r2SCAN gives a regular Si–Si bond with an extra F near the interface of SiO2 on Si0.75Ge0.25(001) strained to the silicon lattice (1.6 Å from interface 1 on the Si0.75Ge0.25 side) (remark: one site in one model; a metastable level in HSE06; its depth differs with its charge; the same calculation in HSE06 missed its lab check) an energy of the +1/0 transition level relative to the valence-band edge of Si0.75Ge0.25 of 0.50 eV and an energy of the 0/-1 transition level relative to the valence-band edge of Si0.75Ge0.25 of 0.12 eV.